Formula  Symmetry  Functional  Remark  Energy of mixing from AlN and AlP in the Fm-3m structure [meV/atom]
Al$_2$PN  P4/mmm  LDA  doubtful: it includes the strain energy of another functional's geometry  628.1